HSE06 run on monoclinic HfO2 in P21/c, vacancy of Hf, charge -1, spin 1/2, about C1 symmetry, nucleus: Hf with 7 O at 2.02 to 2.26 Å, 3.1 Å from the atom with the most spin (remark: the state is in doubt; the isotropic part lacks core polarization) finished: isotropic ¹⁷⁷Hf hyperfine coupling a = -5.22 MHz, axial ¹⁷⁷Hf hyperfine coupling b (A∥ = a + 2b) = 0.54 MHz